First-principles data

| formula | case | theory | remark | result |
|---|---|---|---|---|
| amorphous Si<sub>3</sub>N<sub>4</sub> with surface densities of 4.3 NH<sub>2</sub> and 4.3 NH per nm² | imidazole adsorbed, 1.16 nm² surface unit cell, gas-phase pressure of 10 Pa | transition-state theory on HSE06-D3(BJ)//r2SCAN+rVV10 | not checked against measurements; one patch of a glass that a learned potential made; the slab has a lower form | base-10 logarithm of the equilibrium fractional coverage of the intact adsorbate at 250 °C, without reactions -3.9 |
| bare W(110) slab | dimethylbis(methylcyclopentadienyl)hafnium adsorbed on a full inhibitor layer of aniline (bound by aniline → C6H6N* + ½ H2; 2.0 per nm²), 1.48 nm² surface unit cell, gas-phase pressure of 10 Pa | transition-state theory on rev-vdW-DF2//r2SCAN+rVV10 | not checked against measurements; with estimated vibrations | base-10 logarithm of the equilibrium fractional coverage of the intact adsorbate at 250 °C, without reactions -6.4 |
| OH-terminated amorphous SiO<sub>2</sub> (4.1 OH nm⁻²) | tetrakis(dimethylamido)hafnium adsorbed on a full inhibitor layer of benzotriazole (bound by benzotriazole + OH* → C6H4N3* + H2O; 2.1 per nm²), less one molecule per cell,, 1.45 nm² surface unit cell, gas-phase pressure of 10 Pa | transition-state theory on rev-vdW-DF2//r2SCAN+rVV10 | not checked against measurements; one patch of a glass that a learned potential made; the reference layer relaxed to a lower form; the slab has a lower form; with estimated vibrations | base-10 logarithm of the equilibrium fractional coverage of the intact adsorbate at 250 °C, without reactions -10.2 |
| bare Ru(0001) slab | tetrakis(dimethylamido)titanium adsorbed on a full inhibitor layer of (dimethylamino)trimethylsilane (bound by SiMe3(NMe2) → SiC5H14N* + ½ H2; 1.9 per nm²), 1.57 nm² surface unit cell, gas-phase pressure of 10 Pa | transition-state theory on r2SCAN+rVV10 | not checked against measurements; with estimated vibrations | base-10 logarithm of the equilibrium fractional coverage of the intact adsorbate at 250 °C, without reactions -9.1 |
| bare Cu(111) | tricarbonyl(trimethylenemethane)ruthenium adsorbed on a full inhibitor layer of butylamine (bound by BuNH2 → C4H10N* + ½ H2; 6.1 per nm²), 1.48 nm² cell, gas at 10 Pa | transition-state theory on optB88-vdW//r2SCAN+rVV10 | not checked against measurements; with estimated vibrations | base-10 logarithm of the equilibrium fractional coverage of the intact adsorbate at 250 °C, without reactions -10.6 |
| OH-terminated amorphous Al<sub>2</sub>O<sub>3</sub> (7.2 OH nm⁻²) | WCl5 adsorbed on a full inhibitor layer of acetylacetone (enol) (bound by Hacac + OH* → C5H7O2* + H2O; 3.6 per nm²), 1.11 nm² surface unit cell, gas-phase pressure of 10 Pa | transition-state theory on rev-vdW-DF2//r2SCAN+rVV10 | not checked against measurements; one patch of a glass that a learned potential made; the slab has a lower form; with estimated vibrations | base-10 logarithm of the equilibrium fractional coverage of the intact adsorbate at 400 °C, without reactions -8.7 |